At the DFT-r2SCAN level, Sr2Rh2Sn [Fdd2, orthorhombic] shows a bulk modulus of 51 GPa.